First-principles data

crystal, space group, functional, remark, total magnetic moment per atom [μB/atom]
Ho8Cr7O28(NO4), I222, r2SCAN+U, 4f moments left out, 0.1